[N12] Al1 B13 Nb14 (space group C2, #5): density of states within about 0.4 eV of the Fermi level = 0.263 states/eV per atom
[PBEsol] Hf1 P4 V6 (space group P-6m2, #187), neutral vacant vanadium site (11-fold site), 33-site supercell (remark: doubtful: the average over energy may be far from the value at the Fermi level itself, and can even change the other way): density of states within about 0.4 eV of the Fermi level = 0.870 states/eV per atom
[r2SCAN] CuIn5 (space group I4/mcm): density of states within about 0.4 eV of the Fermi level = 0.347 states/eV per atom
[r2SCAN] As7 Re3 (space group Im-3m, #229), Sn incorporated on the As sublattice (next to 1 As and 3 Re), substituted fraction x = 1/28: density of states within about 0.4 eV of the Fermi level = 0.405 states/eV per atom
[r2SCAN] Ge2 Sb1 Sr5 (space group Fmmm, #69): density of states within about 0.4 eV of the Fermi level = 0.285 states/eV per atom
[r2SCAN+SOC] Ag1 Au1 Zr2 (space group P4mm, #99), neutral Zr-on-Ag antisite, 32-site supercell: density of states within about 0.4 eV of the Fermi level = 0.638 states/eV per atom
[PBEsol] Pd4 Sn1 (space group Fdd2, #43): density of states within about 0.4 eV of the Fermi level = 0.636 states/eV per atom
[WC] Bi1 S4 Sr3 (space group I4/mmm, #139), neutral interstitial H atom, 32-site supercell: density of states within about 0.4 eV of the Fermi level = 0.133 states/eV per atom
[MS-B86bl] Ta5Pd (space group P-1): density of states within about 0.4 eV of the Fermi level = 0.764 states/eV per atom
[HSE06] La2Rh3Ge (space group R-3m), neutral La vacancy, 24-atom cell: density of states within about 0.4 eV of the Fermi level = 0.411 states/eV per atom
[r2SCAN+D3(BJ)-ATM] Ti5Nb5Mo2 (space group C2/m), neutral Ti vacancy (next to 6 Mo, 6 Nb and 2 Ti), 36-atom cell: density of states within about 0.4 eV of the Fermi level = 1.349 states/eV per atom
[HSE06] Bi1 La1 Pd6 (space group P4/mmm, #123), neutral vacant La site, 32-site supercell: density of states within about 0.4 eV of the Fermi level = 0.288 states/eV per atom